First-principles data

bare a-HfO2 modified by 2:1 Br-for-O replacement (0.8/nm²), recoil ejection of HfBr from the surface, kick along the outward normal to the group HfBr as a whole with ligands that it shared with its neighbours, which has 5 Hf-O and 1 Br-Hf bonds to the surface and whose Hf lies 1.65 Å below the highest atom, 1.19 nm² cell at 0 K, one trajectory after a recoil of 20.77 eV, the departing fragment being the kicked atoms with any ligands that hung on them, less any that have broken away by r2SCAN molecular dynamics (remark: a learned potential made the glass) → KE_⊥ of the departing fragment at 14.45 fs 18.69 eV, KE_⊥ of the departing fragment at 28.78 fs 16.07 eV, KE_⊥ of the departing fragment at 43.64 fs 13.77 eV, KE_⊥ of the departing fragment at 58.91 fs 12.08 eV, KE_⊥ of the departing fragment at 76.95 fs 9.92 eV, KE_⊥ of the departing fragment at 95.16 fs 7.12 eV